Formula; Space group; Case; Method; Remark; Result; experimental value
CuGe2As3; Cc; (13-3) surface; r2SCAN meta-GGA; -; surface energy σ 0.72 J/m^2; -
tetragonal Zn₁₁Sr; I4₁/amd, #141; -; r2SCAN meta-GGA; -; "volumetric mass density 7.00 g/cm³; decomposition energy (negative if stable) 16 meV per atom; cohesive energy Ec 1.70 eV/atom; density of states at the Fermi energy 0.16 per eV per atom"; -
orthorhombic ordered Ba₀.₅Ca₀.₅TiO₃; Amm2, #38; -; r2SCAN+rVV10; -; net magnetization 0.00 μB/atom; -
ZnScAlO4; Cmcm; -; HSE06 hybrid DFT; -; theoretical energy gap 4.70 eV; -
triclinic SnIn₅Sb₃Te; P1, #1; Zn incorporated on the In sublattice; a hydrogen-like model (on r2SCAN's band mass); a hydrogen-like estimate; "trap depth of the deepest defect level, relative to the nearest band edge 0.01 eV; dopant acceptor level above the VBM 0.01 eV"; -
TaPd6Cu5; Cmmm; -; r2SCAN meta-GGA; -; net magnetization 0.00 μB/atom; -
triclinic Nb₂₄PdLa₇O₇₂; P1, #1; -; r2SCAN meta-GGA; -; average volume per atom 14.0 Å³/atom; -
rhombohedral RuNb₄(01-15) surface; R-3m, #166; -; r2SCAN meta-GGA; -; work function 4.42 eV; -
AlB2-type tantalum diboride; P6/mmm, #191; -; r2SCAN meta-GGA; -; "surface energy of the most stable facet and termination in the B-rich limit 1.52 J/m^2; work function Φ for the most stable facet and termination at the B-rich limit 4.42 eV"; -
Heusler SnHfPd₂; -; -; r2SCAN meta-GGA; -; net magnetization 0.00 μB/atom; -
monoclinic ordered Hf₀.₅Zr₀.₅O₂; P2₁/c, #14; Ti incorporated on the Hf sublattice; the study of a defect in DD-RSH-CAM (in r2SCAN's lattice); -; depth of the defect donor level below the conduction band edge (DD-RSH-CAM functional) 5.02 eV; -
tetragonal AgLuSb₂(102) surface; P4/nmm, #129; -; r2SCAN meta-GGA; -; surface energy σ 0.67 J/m^2; -
orthorhombic iron diarsenide (FeAs₂); Pnnm, #58; (010) surface plane, non-spin-polarized; r2SCAN meta-GGA; -; surface energy σ 1.41 J/m^2; -
orthorhombic AlYGeO₅; Pbam, #55; -; r2SCAN meta-GGA; -; optical dielectric constant calculated with r2SCAN 3.61; -
tetragonal CdCu₂O₄(110) surface; I4₁/a, #88; slab: large; the study of adsorption in HSE06 (starting from r2SCAN's structures); -; OH adsorption energy (HSE06) 0.87 eV; -
triclinic IrTi₂Pb₂₇O₃₃; P1, #1; -; r2SCAN+rVV10; -; "G 17 GPa; modulus of elasticity 43 GPa"; -
wurtzite MgS; P63mc; -; r2SCAN+rVV10; -; "minimum CB to CB+1 separation ΔE_min around the CBM 1.20 eV; electron effective mass in the lightest direction 0.28 m₀; electron effective mass in the heaviest direction 0.29 m₀; energy separation between the CBM and the opposite-spin conduction band edge 0.00 eV; splitting between the lowest and next conduction bands at the conduction band minimum 1.28 eV; minimum splitting between the top two valence bands near the VBM 0.03 eV"; -
orthorhombic ZnHf₂N; Cmcm, #63; neutral N vacancy; r2SCAN meta-GGA; -; net magnetic moment of the vacancy supercell relative to the pristine supercell 0.00 μ_B; -
orthorhombic Ni₅GeO₁₀B₂; Pmc2₁, #26; -; r2SCAN+U; -; formation energy -1.73 eV/atom; -
Sr4TiN4; P-1; (10-1) surface; r2SCAN meta-GGA; -; VBM depth below vacuum 1.95 eV; -
hexagonal Rh₅B₄(10-19) surface; P6₃/mmc, #194; -; r2SCAN meta-GGA; -; surface energy σ 2.19 J/m^2; -
trigonal GST; -; -; HSE06+D3; -; formation energy -0.10 eV/atom; formation enthalpy -96.16 kJ/mol (layered tetradymite-like, 298 K, silver-saturated, extrapolated from 455-505 K, EMF of galvanic cells)
orthorhombic Pt₄Tb₃Si₄; Immm, #71; -; r2SCAN meta-GGA; -; "G 84 GPa; modulus of elasticity 213 GPa"; -
monoclinic ordered Gd₃Ga₀.₈₇₅Al₀.₁₂₅O₆; Cm, #8; -; r2SCAN meta-GGA; the magnetic order is undecided; "largest atom-resolved magnetic moment 6.86 μ_B; magnetization 0.00 T; energy of the lowest non-ferromagnetic order relative to the ferromagnetic state -3 meV per magnetic atom"; -
Al4GeC4; P63mc; -; r2SCAN+rVV10; -; formation energy -0.06 eV/atom; -
trigonal HgSb₄Te₇; P-3m1, #164; -; HSE06 hybrid DFT; -; theoretical energy gap 0.06 eV; -
Ba2BiFeS5; Pnma; -; r2SCAN+rVV10; -; "volumetric mass density 4.89 g/cm³; decomposition energy (negative if stable) -26 meV per atom; cohesive energy Ec 4.49 eV/atom"; -
rhombohedral Zr₅Ga₂N₃; R-3m, #166; -; r2SCAN meta-GGA; -; formation energy -1.40 eV/atom; -
ilmenite nickel titanate(10-14) surface; R-3, #148; -; r2SCAN meta-GGA; -; r²SCAN ΔE_ads(H) -0.076 eV; -
BiN; Fm-3m; -; r2SCAN meta-GGA; -; formation energy 0.81 eV/atom; -
orthorhombic IrMg₃La; Pnma, #62; -; r2SCAN+rVV10; -; "volumetric mass density 5.76 g/cm³; decomposition energy (negative if stable) 25 meV per atom; cohesive energy Ec 3.82 eV/atom; density of states at the Fermi energy 0.59 per eV per atom"; -
rhombohedral Co₂FeLu; R-3m, #166; -; r2SCAN meta-GGA; -; "largest atom-resolved magnetic moment 2.82 μ_B; magnetization 1.01 T; magnitude of the spin polarisation P at the Fermi energy 64 %; energy of the lowest non-ferromagnetic order relative to the ferromagnetic state 99 meV per magnetic atom"; -